LuIn2 (space group Cmmm) was studied in r2SCAN, where its ΔEf equals -0.47 eV/atom.
Within r2SCAN, rhombohedral AgBiSe2 (space group R-3m) is found to have a calculated smallest direct gap of 1.19 eV.
F6LuRbZn (space group F-43m) was studied in r2SCAN (remark: without LO-TO splitting), where its highest optical phonon frequency at Γ equals 567 1/cm.
Within r2SCAN, CuKS3Ti (space group Cmcm) is found to have a magnetic moment per atom of 0.00 μ_B/atom.